Simulation summary

Crystal	Space group	Case	Theory	Result	experimental value
chalcopyrite BeSnAs2	I-42d	-	r2SCAN meta-GGA	volume per atom 22.2 Å^3/atom	-
YVO4	I41/amd	-	r2SCAN meta-GGA	phonon thermal conductivity κph in the direction where it is highest, from the Boltzmann equation with r2SCAN at 300 K 11.51 W/mK	-
NiPdGe	P4/nmm	-	r2SCAN meta-GGA	λ⟨ω²⟩ (r2SCAN, with any SOC correction) 35 meV²; Allen-Dynes logarithmic average frequency ωln (r2SCAN, any SOC correction included) 12.6 meV	-
CaFe2O4-type CaCo2O4	-	-	r2SCAN meta-GGA	phonon thermal conductivity κph in the direction where it is highest, from the Boltzmann equation with r2SCAN at 300 K 49.51 W/mK	-
Pd2Ag2Zn	I4/mmm	-	r2SCAN meta-GGA	bandwidth of hyperbolic dispersion 0.00 eV; metric chroma (C*) 6.3; color coordinate L* 82; redness (a*) -3; b* 6; smallest principal plasma frequency ħω_p 6.91 eV	-
Zn2SnS4	I-4	carriers: holes	full matrix elements in PBEsol, on HSE06's bands	hole mobility μh (full matrix elements) 28 cm²/Vs	-
Ta4GaSi	I422	(112)-oriented surface	r2SCAN meta-GGA	γ_surf 2.51 J/m²	-
ZnBeSi2N4	Pc	temperature: 300, grain: 50, mass of: Zn, mass: 28.0	Boltzmann equation in r²SCAN, with Zn's mass set to 28	average lattice thermal conductivity at 300 K (BTE, r2SCAN) with the atomic mass of one element changed 55.42 W/mK; lattice thermal conductivity along the most conductive direction at 300 K (BTE, r2SCAN, atomic mass of one element changed) 64.21 W/mK; lattice thermal conductivity along the least conductive direction at 300 K (BTE, r2SCAN, one element's atomic mass modified) 48.78 W/mK; r2SCAN-BTE phonon thermal conductivity anisotropy factor (highest/lowest direction) at 300 K after changing the atomic mass of one element 1.32; isotopically pure average lattice thermal conductivity at 300 K (r2SCAN, BTE, one element's mass changed) 56.91 W/mK; average phonon linewidth-to-frequency ratio at 300 K from the r2SCAN Boltzmann transport equation with the mass of one element modified 0.41 %	-
YCu2Sn2	P4/nmm	(111) surface	r2SCAN meta-GGA	γ_surf 0.93 J/m²	-
Zn3Al2Te6	C2	-	r2SCAN meta-GGA	formation energy from the elements -0.56 eV per atom	-
YNb2O6	C2/m	-	r²SCAN+rVV10	ħω_p,b 2.53 eV; c-axis plasma frequency 0.10 eV; maximum plasma frequency over all directions 2.53 eV	-
La3BiSe2	P-3m1	-	r2SCAN meta-GGA	line resistivity at 8 nm linewidth and 300 K (square cross-section, r2SCAN) 68.8 uOhm cm	-
chalcopyrite CuGaS2	-	-	r2SCAN meta-GGA	ε∞ (r2SCAN) 7.28	electronic permittivity 6.15 (298 K)
TaSe5	Cmcm	-	r2SCAN meta-GGA	plasma frequency anisotropy ωp,mid/ωp,max along the principal axes 0.85; solar absorptance of a flat surface 55 %; daylight transmittance at a film thickness of 10 nm 56 %; Q_LSP (−ε′/ε″) at 633 nm 0.00; reflectivity at 633 nm 41 %; 633 nm reflectivity contrast between light polarizations 28 points	-
VFe4Co	P3m1	-	r2SCAN meta-GGA	crystal density 7.75 g cm⁻³; E_compound − E_competing phases 25 meV atom⁻¹; cohesive energy (E_coh) 4.80 eV per atom; density of states at the Fermi energy 0.42 per eV per atom	-
SnSiO4	I-4	-	HSE06 hybrid DFT	maximum directional lattice thermal conductivity κ_lat at T = 300 K (BTE with HSE06 force constants) 2.92 W/mK	-